Formula, Space group, Case, Theory, Surface energy per unit area [J m-2]
Mg4Rh2SnGe, P-6m2, "(11-20) surface, 6.6 Å film", DFT-PBEsol, 1.16